Calculated properties

Q: What does G0W0+BSE give for hexagonal sodium carbonate?
A: The binding energy of the lowest direct exciton is 1.900 eV and the refractive index at 589 nm with excitons is 1.508.
Experiment gives Na2CO3 (phase not stated) a refractive index of 1.535 (at 589 nm, anisotropic crystal).

Task: estimate the HSE06+BSE result for a (001)-oriented MoAl₂O₆ surface [P4₂/mnm] (film thickness 4.3 Å).
Answer: binding energy of the lowest direct exciton 1.678 eV and energy of the lowest bright exciton 2.255 eV

Q: What does HSE06+BSE give for a free-standing 2D crystal of MgTe (magnesium telluride) [R3̄m] (2-layer slab)?
A: The binding energy of the lowest direct exciton is 0.498 eV and the energy of the lowest bright exciton is 3.067 eV.

Task: estimate the HSE06+BSE result for La₂SrBaF₁₀ [I4/mmm] (remark: doubtful).
Answer: binding energy of the lowest direct exciton 1.519 eV, energy of the lowest bright exciton 6.556 eV and refractive index at 589 nm with excitons 1.609